Computed values

RuOF<sub>4</sub> on CH<sub>3</sub>-precovered Ru(0001) (5.9 CH<sub>3</sub>/nm²), 1.02 nm² surface supercell / optB88-vdW//rev-vdW-DF2 (remark: the same calculation in rev-vdW-DF2 missed its lab check on clean surfaces) / adsorption energy (negative if bound) -4.66 eV / change in adsorption energy from the clean surface (positive if weaker) 0.03 eV
CH<sub>3</sub>* on F-precovered Ir(211), 12.8 F nm⁻², 1.09 nm² surface supercell / rev-vdW-DF2 (remark: this method missed its lab check on clean surfaces; the layer rearranges into a higher form than its reference, and a lower one may exist) / adsorption energy (negative if bound) -2.04 eV / change in adsorption energy from the clean surface (positive if weaker) 0.67 eV
Rh(EtCp)(cod) adsorbed on Rh(211) precovered with 11.2 H per nm², 1.78 nm² cell, cod: 1,5-cyclooctadiene / r²SCAN+rVV10//rev-vdW-DF2 (remark: the same calculation in rev-vdW-DF2 missed its lab check on clean surfaces; an adsorbate's ring lies on the surface, and has nearly left its metal; the slab's lower magnetic state isn't used) / adsorption energy (negative if bound) -3.01 eV